{"compound": "wurtzite GaN", "space_group": "P63mc", "system": "S on N's site, charge +1, no free-carrier scattering, 1e20 defects/cm³", "method": "PBEsol (partly with r2SCAN force constants) + T-matrix and Boltzmann transport", "remark": "the same calculation in r2SCAN missed its lab check on dopants that give free carriers; the defect's scattering is probably a little low", "mean phonon-defect scattering rate from the force-constant change alone (1 THz) [ns⁻¹]": 0.019, "mean phonon-defect scattering rate from the force-constant change alone (1.5 THz) [ns⁻¹]": 0.11, "mean phonon-defect scattering rate from the force-constant change alone (2 THz) [ns⁻¹]": 0.48, "mean phonon-defect scattering rate from the force-constant change alone (3 THz) [ns⁻¹]": 6.4, "mean phonon-defect scattering rate from the force-constant change alone (4 THz) [ns⁻¹]": 66, "mean phonon-defect scattering rate from the force-constant change alone (6 THz) [ns⁻¹]": 36}
{"compound": "low-cristobalite SiO₂(101) with 4.9 single silanol groups per square nanometre", "system": "reaction O-HfCl3* + H2O + H2O → O-HfCl2(OH)* + HCl + H2O (co-reactant's ligand exchange; following O-H* + HfCl4 → O-HfCl3* + HCl; the grafted Hf is bonded to one O and one OH of the surface), cell cross-section 1.63 nm² parallel to the surface", "method": "ωB97M-V//r2SCAN+rVV10", "remark": "not checked against measurements", "co-adsorption energy of both molecules before reaction (negative if bound) [eV]": -1.82, "reaction energy (from the separated reactants to the separated products) [eV]": 0.24, "reaction energy (from the separated reactants to the adsorbed products, before desorption) [eV]": -0.43, "desorption energy of both gaseous products [eV]": 0.67}
{"compound": "Ru(0001), with a quarter layer of O in hcp hollows (2×2)", "system": "S atom (bonded to H and C, and to Ru of the surface; donating an H bond to O) of intact adsorbed PhSH, coverage 0.99 per nm²", "method": "RPBE ΔSCF on r2SCAN+rVV10 geometries", "remark": "not checked against measurements; at best metastable, as a reacted form is lower", "core-level S 2p3/2 binding-energy shift (relative to S bonded to H and C in gaseous PhSH, after adding the adsorbate-free surface's work function) [eV]": -0.78}
{"compound": "interstitial O in amorphous In-Ga-O with an In/Ga atomic ratio of 2/1", "system": "site hosting a peroxide anion at net defect charge 0, cation–O distances 1.88 Å (Ga) and 2.39 Å (In) for one atom, 1.90 Å (Ga) and 2.23 Å (In) for the other", "method": "DD-PBE0", "remark": "a learned potential made the glass; not checked against measurements, and a related check on crystals missed; one site in one model", "transition level below conduction band (0/-2) [eV]": 1.10, "transition level above valence band (0/-2) [eV]": 1.82}
{"compound": "rhombohedral ZnInGaO₄ (IGZO)", "space_group": "R3m", "system": "Ag atom occupying an In lattice site (Ag_In), chemical potentials referenced to the elemental phases", "method": "HSE06", "remark": "not checked against measurements", "formation energy with Fermi level at valence band top (charge -2) [eV]": 9.96}
{"compound": "the gas-phase ion-pair formation e⁻ + Ni(O2CH)2 → Ni(O2CH)⁺ + O2CH⁻ + e⁻", "method": "B2GP-PLYP-D3(BJ)//ωB97X-D3(BJ)", "remark": "not checked against measurements; a ground state's spin is unsure", "thermochemical threshold energy at 0 K [eV]": 9.05}
{"compound": "Ba-doped tetragonal (P42/nmc) Hf₀.₅Zr₀.₅O₂ with Ba on 6.25% of cation sites and compensating vacancies on 3.12% of O sites", "system": "-2% biaxial strain relative to the polar phase's (001) plane, lowest-energy orientation for this phase, one Hf₁₅Zr₁₅Ba₂O₆₂ SQS cell", "method": "r²SCAN", "remark": "not checked against measurements; the tetragonal cell is distorted, and is tetragonal only on average", "mean optical permittivity": 4.81}
{"compound": "beta-gallia", "system": "Fe interstitial (Feᵢ)", "method": "DD-RSH-CAM", "remark": "a lower state may be missing; less sure for a partly filled d or f shell; an unsure finite-size correction; the carriers may be the host's own; a charge may not be stable; the host's gap may be too wide; this method missed its lab check", "transition level above valence band (+5/+4) [eV]": 0.59, "transition level below conduction band (+5/+4) [eV]": 5.16}
{"compound": "4H-carborundum", "space_group": "P6₃mc", "system": "Pd atom occupying a Si lattice site (Pd_Si), most stable geometry for each charge state", "method": "DD-r2SCAN", "remark": "not checked against measurements", "lowest principal value of the elastic dipole (positive if it expands the crystal) (charge 0) [eV]": 4.1, "middle principal value of the elastic dipole (positive if it expands the crystal) (charge 0) [eV]": 11.7, "highest principal value of the elastic dipole (positive if it expands the crystal) (charge 0) [eV]": 12.4}
{"compound": "the aqueous reaction H2O2 + SiH(OH)(PH2)(SiH3) → H2O + Si(OH)2(PH2)(SiH3)", "system": "undissociated molecules at 1 mol/L in pure water, no explicit solvent", "method": "PBE0-D3(BJ)/SMD//B3LYP-D4", "remark": "checked against only a few measurements", "Gibbs energy of reaction at 25 °C [kJ/mol]": -429.6}
{"compound": "H-terminated Ge(001)-(2×1) with a single As atom as the dimer partner of the first atom", "system": "reaction H* + H* → H2(g) (recombinative desorption) at neighbouring atoms of two dimers in one row (Ge-H and Ge-H), no H on As, 2.56 nm² surface cell", "method": "RPBE//r2SCAN+rVV10", "remark": "r2SCAN+rVV10 missed its lab check on barriers", "activation barrier [eV]": 1.39, "reverse barrier (from the adsorbed products) [eV]": 0.38}
{"compound": "β-Si₃N₄(0001) slab terminated by 6.0 NH₂ and 6.0 NH per square nanometer of surface", "system": "C atom (in C5HF6O2, which has no bond to the surface; bonded to H and 2 C) of reacted hexafluoroacetylacetone (enol) (split into C5HF6O2 (with no bond to the surface) and H (on N)), adsorbed at an areal density of 0.67/nm²", "method": "HSE06 ΔSCF on r2SCAN+rVV10 geometries", "remark": "its lab check passed, but had no case like this; other products may be lower", "core-level C 1s binding energy (from the vacuum level of the adsorbate-free surface, calibrated to one measured line) [eV]": 288.20}
{"compound": "germanium vacancy close to the interface between SiO₂ and Si₀.₇₅Ge₀.₂₅(001) strained to the Si lattice constant", "system": "depth in Si₀.₇₅Ge₀.₂₅ = 2.1 Å relative to interface 1, first-shell neighbours 1×Ge, 3×Si", "method": "TASK", "remark": "one site in one model; one charge is only metastable; the defect moves or rebonds away from this site; includes a wider rearrangement of the stack; the same calculation in HSE06 missed its lab check", "transition level above valence band of Si0.75Ge0.25 (+1/0) [eV]": -0.18}
{"compound": "monoclinic hafnium dioxide", "system": "O vacancy (V_O), charge -2, spin 1, on the O site with 4 Hf at a mean 2.20 Å, about C1 symmetry, nucleus: Hf with 7 O at 2.06 to 2.24 Å, 3.42 Å from the atom with the most spin", "method": "HSE06", "remark": "hardly checked against measurements for such a metal; the ground state is unsure; the orbital term is left out, and may be large; the isotropic part lacks core polarization", "principal ¹⁷⁷Hf hyperfine value (smallest in size) [MHz]": 10.5, "principal ¹⁷⁷Hf hyperfine value (middle in size) [MHz]": 11.7, "principal ¹⁷⁷Hf hyperfine value (largest in size) [MHz]": 11.9}
{"compound": "gaseous Zr(SiH3)(OMe)3", "system": "name: trimethoxo(silyl)zirconium", "method": "ωB97M-V//ωB97X-D3(BJ)", "change in the cation's energy on relaxing from the neutral's geometry [eV]": -0.72}
{"compound": "amorphous In-Ga-Zn oxide (In:Ga:Zn = 1:1:4)", "system": "Zn atom (bonded to 5 O; 3.89 Å from the defect) at interstitial H (charge -1; as H on metal; nearest metals Zn at 1.6 Å, Zn at 1.8 Å, In at 2.9 Å, Zn at 3.0 Å and In at 3.3 Å)", "method": "r²SCAN", "remark": "such values missed their lab check; a learned potential made the glass; usually not the lowest form at this charge", "quadrupole coupling C_Q of ⁶⁷Zn [MHz]": -17.4, "field-gradient asymmetry η": 0.54}
{"compound": "surface step cyclo[CH(SiI)CHCHCHCH]* → (Cp)* + SiI* on the Si-terminated C54-TiSi₂(111) surface", "method": "rev-vdW-DF2", "remark": "this method missed its lab check", "activation barrier from the adsorbed reactant [eV]": 0.68}
{"compound": "I₂ fault on (0001) in hcp Ru₀.₆₆₇Ir₀.₃₃₃ solid solution with random site occupancy", "system": "no solute enrichment or depletion", "method": "RPBE on r2SCAN geometries", "remark": "the same calculation in r2SCAN missed its lab check", "fault energy [mJ/m²]": 370}
{"compound": "gas-phase reaction Ni(dmap)2 + HF → NiF(dmap) + Hdmap", "system": "dmap: 1-dimethylamino-2-propoxo", "method": "transition-state theory on ωB97M(2)//PBE0-D3(BJ)", "remark": "not checked against measurements; the saddle lies below the separated products; far from the other functionals; a ground state's spin is unsure; the reactants first form a complex; the products need a change of spin; the barrier from the reactants' complex may be much higher", "log10 of the rate per molecule in s⁻¹ under 100 Pa of the co-reactant (200 °C)": -0.6, "log10 of the rate per molecule in s⁻¹ under 100 Pa of the co-reactant (300 °C)": 1.5, "log10 of the rate per molecule in s⁻¹ under 100 Pa of the co-reactant (400 °C)": 2.0}
{"compound": "tetragonal MoSi₂ (moly disilicide)", "space_group": "I4/mmm", "system": "Sn diffusion via vacancies, Si-site substitutional–vacancy pair, vacancy also on the Si site", "method": "PBEsol on r2SCAN geometries", "remark": "not checked against measurements; may not be converged with the cell's size", "solute-vacancy binding energy (positive if they attract) [eV]": 0.52}
{"compound": "the aqueous cleavage of the Si-O bond of Si(OH)2F-OH by H3PO4", "system": "3 further explicit waters, etchant at 1 mol/L, associative path", "method": "LC-ωPBE-D3(BJ)/SMD//B3LYP-D4", "remark": "this method missed its lab check", "Gibbs energy barrier at 25 °C (largest rise from the reactants or any minimum reached first) [kJ/mol]": 46.6, "log10 of the Eyring rate per bond in s⁻¹ (25 °C, 1 mol/L of etchant)": 4.6}
{"compound": "tetragonal BaTiO₃(001) film (space group P4mm) between two short-circuited SrO-terminated SrRuO₃(001) electrodes", "system": "17 cation planes thick, ending in TiO2, cubic perovskite SrRuO3 strained to fit the film, abrupt single-domain model, with Al in place of all the outermost cations at its top interface, polarized toward the top interface", "method": "LDA on r2SCAN+rVV10 geometries", "remark": "the same calculation in HSE06 missed its lab check; sensitive to spin", "electron barrier (interface that the polarization points away from) [eV]": 0.94, "electron barrier (interface that the polarization points toward) [eV]": 0.91, "hole barrier (interface that the polarization points away from) [eV]": 0.84, "hole barrier (interface that the polarization points toward) [eV]": 0.87}
{"compound": "bare copper(111)", "system": "inhibitor layer of acetone (bound by acetone → C3H5O* + ½ H2), cell footprint 1.48 nm²", "method": "rev-vdW-DF2//r2SCAN+rVV10", "remark": "r2SCAN+rVV10 missed its lab check on layers' densities and losses; the full layer is unfavourable at 200 °C and 100 Pa", "saturation coverage (until sites run out or further molecules gain over 0.5 eV less than the first) [molecules per nm²]": 4.7}
{"compound": "gas-phase reaction [GaH2Br]2 → 2 GaH2Br", "method": "a collision-limit estimate on r2SCAN-D4//PBE0-D3(BJ)", "remark": "not checked against measurements", "log10 of an upper bound on the high-pressure rate constant in s⁻¹ (200 °C)": 6.3, "log10 of an upper bound on the high-pressure rate constant in s⁻¹ (300 °C)": 8.3, "log10 of an upper bound on the high-pressure rate constant in s⁻¹ (400 °C)": 9.7}